Calculated properties

ScSiGeNbO8 (space group I-4m2) / revTPSS (remark: doubtful: it includes the strain energy of another functional's geometry) / formation energy -2.53 eV/atom
ZrSn2SSe5 (space group P3m1) / LDA (remark: doubtful: it includes the strain energy of another functional's geometry) / formation energy -0.72 eV/atom
Ru8RhNi7As8 (space group Fm-3m) / PBE / formation energy 0.02 eV/atom
NaLaHf2O6 (space group Amm2) / PBE (remark: doubtful: it includes the strain energy of another functional's geometry) / formation energy -3.17 eV/atom
Al2W3 (space group C2/m) / PET-OMat-S (machine-learned potential) / formation energy 0.01 eV/atom
Ca2La (space group Fd-3m) / r²SCAN / formation energy 0.26 eV/atom
nevskite (BiSe) (space group P-3m1) / PBE+D3(BJ) / formation energy -0.33 eV/atom; vs experiment: formation enthalpy = -48.1 kJ/mol, or -0.249 eV/atom (298.15 K, direct synthesis calorimetry)
Ba2TiSnO6 (space group P4/mmm) / revPBE (remark: doubtful: it includes the strain energy of another functional's geometry) / formation energy -2.42 eV/atom
Ge7SnS4Se4 (space group Cmmm) / MACE-MPA-0 (machine-learned potential) / formation energy -0.22 eV/atom
B2NP (space group P-6m2) / LDA / formation energy 0.02 eV/atom
TlGa2Sb3 (space group I-4m2) / PBEsol+D3(BJ) (remark: doubtful: it includes the strain energy of another functional's geometry) / formation energy 0.08 eV/atom
FeIrPt2 (space group Fm-3m) / r²SCAN (remark: doubtful: it includes the strain energy of another functional's geometry) / formation energy 0.14 eV/atom